Simulation summary

| crystal | space group | system | method | remark | result |
|---|---|---|---|---|---|
| zinc-blende AlAs | F-43m | Be on Al's site next to interstitial H, in its lowest form at each charge | DD-r²SCAN | not checked against measurements | P_min (q = 0), lowest principal value of the elastic dipole tensor P_ij (P > 0 for expansion) -1.6 eV; middle principal value of the elastic dipole tensor P_ij at q = 0 (positive = expands the crystal) -1.6 eV; elastic dipole tensor, max. principal value (q = 0, > 0 for expansion) 2.3 eV |
| gaseous MnCp(CO)(SMe2) | - | name: carbonyl(cyclopentadienyl)(dimethyl sulfide)manganese | B2GP-PLYP-D3(BJ)//ωB97X-D3(BJ) | the singlet is spin-contaminated, so the true gap is probably about twice this; spin-contaminated | ΔE_elec(singlet − triplet) 0.06 eV |